With DFT-r2SCAN, we obtain for an N vacancy near the interface of amorphous Al2O3 on amorphous Si3N4 (1.8 Å into the amorphous Si3N4 from interface 2, at a site bonded to 3 Si) (remark: one site in one model; a metastable level in HSE06; the glass itself may hold the carrier; the same calculation in HSE06 missed its lab check) a thermodynamic charge-state transition energy (+3/+2) measured from the valence band top of amorphous Si₃N₄ of 0.63 eV.